{"compound": "tetragonal Au2Mg3Pt", "space_group": "P4/mmm, tetragonal", "method": "DFT (LDA)", "remark": "doubtful: it includes the strain energy of another functional's geometry", "formation energy from the elements [eV per atom]": -0.70}
{"compound": "rhombohedral Cr5Fe3Mn3Si5", "space_group": "R3m, rhombohedral", "method": "MACE-MPA-0 (machine-learned potential)", "formation energy from the elements [eV per atom]": -0.27}
{"compound": "tetragonal InMg2NaSe4", "space_group": "I-42m, tetragonal", "method": "BEEF-vdW", "remark": "doubtful: it includes the strain energy of another functional's geometry", "formation energy from the elements [eV per atom]": -1.04}
{"compound": "Co2PtPdSi2", "space_group": "P4mm", "method": "r2SCAN+rVV10", "remark": "doubtful: it includes the strain energy of another functional's geometry", "formation energy from the elements [eV per atom]": -0.49}
{"compound": "VPd2NiGe2", "space_group": "P-4m2", "method": "DFT (PBEsol)", "formation energy from the elements [eV per atom]": -0.27}
{"compound": "triclinic GaS2Se4Y3", "space_group": "P1, triclinic", "method": "DFT (PBEsol)", "formation energy from the elements [eV per atom]": -1.65}
{"compound": "Ga2Ge2TeS", "space_group": "P2/m", "method": "r2SCAN+D3(BJ)", "formation energy from the elements [eV per atom]": -0.40}
{"compound": "monoclinic AgPdSr2", "space_group": "P21/m, monoclinic", "method": "DFT (r2SCAN)", "formation energy from the elements [eV per atom]": -0.47}
{"compound": "hexagonal Al3NiPdPtZr3", "space_group": "P-6, hexagonal", "method": "MS0", "formation energy from the elements [eV per atom]": -0.92}
{"compound": "orthorhombic I3K2Rb", "space_group": "Immm, orthorhombic", "method": "r2SCAN+rVV10+SOC", "remark": "doubtful: it includes the strain energy of another functional's geometry", "formation energy from the elements [eV per atom]": -1.88}
{"compound": "triclinic HfI4Se4Zr", "space_group": "P1, triclinic", "method": "rev-vdW-DF2", "formation energy from the elements [eV per atom]": -1.06}
{"compound": "hexagonal CaGa4Pt6Sr", "space_group": "P6/mmm, hexagonal", "method": "r2SCAN+SOC", "formation energy from the elements [eV per atom]": -0.92}